Simulation summary

V_O in TaN(001)/a-SiO2/TaN(001) with 4.0 additional O/nm², in a-SiO2, 7.6 Å from the outermost atomic plane of the electrode at interface 1, coordinated by 2 Si, 8.0×10¹³ cm⁻² | DFT-r2SCAN (remark: one site in one model; in the electrode's N vacancy, the O ends in a void beside the site; not checked against measurements) | energy cost of moving oxygen from this site to an interstitial site deep in the electrode (negative when favourable) 4.68 eV | reaction energy for O scavenging from this site by an existing N vacancy in the electrode (negative = exothermic) 4.57 eV